DFT results

compound	symmetry	system	functional	result
ordered Mg0.5Cd0.5Se0.75Te0.25	P3m1	-	GGA-PBE	lattice constant a 4.405 Å; lattice constant c 14.31 Å; density 4.405 g/cm³; mean distance to the nearest neighbour 2.651 Å; shortest distance between two atoms 2.592 Å
magnesium nickel oxide MgNiO2	R-3m	(11-20) facet, 4.5 Å thick film	GGA-PBE	ionization energy 3.60 eV